Calculations on the cesium iron fluoride CsFe2F7 [P4/mmm] with DFT-PBE yield a magnetic moment of 0.00 μB per atom.
Calculations on CaHI [P4/nmm] with vdW-DF-cx yield a magnetic moment of 0.00 μB per atom.
With DFT-PBE, we obtain for intermetallic FeCo3NiAl3 [R-3m] a magnetic moment of 0.67 μB per atom.
With DFT-r2SCAN, we obtain for the potassium lutetium manganese oxide K2Lu2MnO5 [R3m] a magnetic moment of 0.00 μB per atom.
Calculations on the zinc gold rhodium oxide ZnAu2RhO4 [P2/m] with DFT-r2SCAN yield a magnetic moment of 0.00 μB per atom.
Calculations on RbFePtF6 [F-43m] with r²SCAN+U yield a magnetic moment of 0.33 μB per atom.
With DFT-PBE, we obtain for YNi2B2C [I4/mmm] a magnetic moment of 0.00 μB per atom.
Calculations on the vanadium iridium germanide VIr3Ge4 [Pm] with DFT-r2SCAN yield a magnetic moment of 0.00 μB per atom.
Calculations on the lithium copper aluminum selenide Li4CuAlSe4 [Pmmn] with r²SCAN+rVV10 yield a magnetic moment of 0.00 μB per atom.
With DFT-r2SCAN, we obtain for the titanium vanadium molybdenum oxide TiVMo2O6 [R3] a magnetic moment of 0.00 μB per atom.
With DFT-r2SCAN, we obtain for the barium titanium oxide BaTiO3 [P6_3mc] a magnetic moment of 0.00 μB per atom.
Calculations on Ba2BN2H3 [Cm] with DFT-r2SCAN yield a magnetic moment of 0.00 μB per atom.